First-principles data

1. Hf4CdZn (Cmmm, No. 65): DFT-r2SCAN magnetic moment 0.00 μB per atom
2. Sc3N2S (P-3m1): r2SCAN+rVV10 density 4.09 g/cm³, energy above competing phases 27 meV/atom, cohesive energy 6.42 eV/atom, states at Fermi level 0.20 per eV per atom
3. MoTeSe (P63mc, No. 186): r2SCAN+rVV10 magnetic moment 0.00 μB per atom
4. Ca7SnN6 (Ibam, No. 72), (011) surface plane: DFT-r2SCAN ionization energy 2.77 eV
5. PtCdBi (F-43m): DFT-r2SCAN formation energy -0.31 eV per atom
6. HgInPSe (R3m, No. 160): r2SCAN+rVV10 density 6.54 g/cm³, energy above competing phases 29 meV/atom, cohesive energy 2.72 eV/atom
7. ZnAs (Pbca): r2SCAN+rVV10 shear modulus 45 GPa, Young's modulus 113 GPa
8. AsSeS (P21/c, No. 14): r2SCAN+D4 density 4.07 g/cm³, energy above competing phases 46 meV/atom
9. Ta3GaSi (Pmc21): DFT-r2SCAN volume 16.0 Å³ per atom
10. BaMn2O4 (P21/m): DFT-r2SCAN free path beyond which half of the heat is carried at 300 K by the Boltzmann equation in r2SCAN 8.6 nm, share of the heat-carrying phonons' scattering that is by four-phonon collisions at 300 K by the Boltzmann equation in r2SCAN 11.9 %
11. germanous oxide (P212121, No. 19): DFT-r2SCAN bulk modulus 30 GPa
12. RbLiSe (P4/nmm): r2SCAN+rVV10 lattice thermal conductivity along a at 300 K by the Boltzmann equation in r2SCAN 2.77 W/(m K), lattice thermal conductivity along b at 300 K by the Boltzmann equation in r2SCAN 2.77 W/(m K), lattice thermal conductivity along c at 300 K by the Boltzmann equation in r2SCAN 1.44 W/(m K), free path beyond which half of the heat is carried at 300 K by the Boltzmann equation in r2SCAN 15.2 nm, mean lattice thermal conductivity with one isotope of each element at 300 K by the Boltzmann equation in r2SCAN 2.38 W/(m K), share of the heat-carrying phonons' scattering that is by four-phonon collisions at 300 K by the Boltzmann equation in r2SCAN 13.2 %
13. magnesium chromate(VI) (C2/m, No. 12): DFT-HSE06 formation energy -1.94 eV per atom; vs measured: MgCrO4 (phase not stated): formation enthalpy -318.3 kcal/mol
14. magnesium fluorotitanate (R-3, No. 148): r2SCAN+rVV10 density 3.14 g/cm³, energy above competing phases -55 meV/atom, cohesive energy 5.29 eV/atom
15. Ir2AuBe3 (P4/mmm, No. 123): phonons alone in r2SCAN, at 300 K mean free path of electrons at 300 K in r2SCAN 28.2 nm
16. Sc5Pb3 (P63/mcm, No. 193): DFT-r2SCAN (remark: the magnetic order is undecided) magnetic moment 0.06 μB per atom